Calculated properties

## baddeleyite-type HfO₂, W_Hf, charge 0, spin 1, about C1 symmetry, nucleus: Hf with 7 O at 2.04 to 2.25 Å, 3.41 Å from the atom with the most spin, mean of 2 alike
HSE06 hybrid DFT results
spin density integrated over the atom's Voronoi cell: 0.005 electrons
d-projected spin magnetization within the atom's PAW sphere: 0.004 electrons

## diamond cubic Si, Cd_Si, charge 0, spin 1, about C3v symmetry, nucleus: Si with 3 Si at 2.33 Å and 1 Cd at 2.47 Å, 4.18 Å from the atom with the most spin
r2SCAN on HSE06 geometries results
remark: the ground state is unsure
spin density integrated over the atom's Voronoi cell: 0.009 electrons

## sinoite (Si₂N₂O), nearest-neighbor O_N–V_N pair, charge -1, spin 1/2, about C1 symmetry, nucleus: Si with 1 O at 1.68 Å, 2 N at 1.76 to 1.80 Å and 1 Si at 2.36 Å, 2.36 Å from the atom with the most spin
r2SCAN on HSE06 geometries results
spin density integrated over the atom's Voronoi cell: 0.204 electrons

## 4H-SiC [P63mc], interstitial N, 4H polytype, charge 0, spin 1/2, about Cs symmetry, nucleus: Si with 4 C at 1.79 to 1.88 Å, 1.79 Å from the atom with the most spin, mean of 2 alike
HSE06 hybrid DFT results
spin density integrated over the atom's Voronoi cell: 0.009 electrons
atomic s spin population ρs (PAW sphere): -0.004 electrons
site-projected net spin of p character (PAW sphere): -0.011 electrons
d-projected spin magnetization within the atom's PAW sphere: 0.013 electrons

## β-Si₃N₄, nearest-neighbor B_Si–C_N pair, charge +1, spin 1/2, on the N site with 3 Si at a mean 1.73 Å, about C1 symmetry, nucleus: Si with 3 N at 1.71 to 1.73 Å and 1 C at 1.88 Å, 1.88 Å from the atom with the most spin
DD-PBE0 on HSE06 geometries results
spin density integrated over the atom's Voronoi cell: 0.005 electrons

## α-quartz SiO₂ [P3₂21, trigonal], Siᵢ, charge +1, spin 1/2, about C1 symmetry, nucleus: Si with 3 O at 1.59 to 1.62 Å and 1 Si at 2.30 Å, 2.3 Å from the atom with the most spin
r2SCAN on HSE06 geometries results
remark: the state is in doubt
spin density integrated over the atom's Voronoi cell: 0.136 electrons

## zinc-blende SiGe [F-43m], vacancy of Ge next to a vacancy of Si, an ordered alloy, charge +1, spin 1/2, about Cs symmetry, nucleus: Si with 4 Ge at 2.40 to 2.41 Å, 3.92 Å from the atom with the most spin
HSE06 hybrid DFT results
spin density integrated over the atom's Voronoi cell: 0.035 electrons
atomic s spin population ρs (PAW sphere): 0.003 electrons
site-projected net spin of p character (PAW sphere): 0.013 electrons
d-projected spin magnetization within the atom's PAW sphere: 0.001 electrons

## monoclinic HfZrO₄ [Pc, monoclinic], Al_Hf, polar orthorhombic phase, Hf and Zr in alternate (001) planes, charge 0, spin 1/2, about C1 symmetry, nucleus: Hf with 7 O at 2.01 to 2.44 Å, 2.44 Å from the atom with the most spin
PBEsol on HSE06 geometries results
remark: a lower, rearranged state exists
spin density integrated over the atom's Voronoi cell: -0.007 electrons